Simulation summary

Formula, Symmetry, Functional, Energy relative to the Pca21 phase [meV per atom]
cubic HfO2, Fm-3m, DFT-PBEsol, 41.00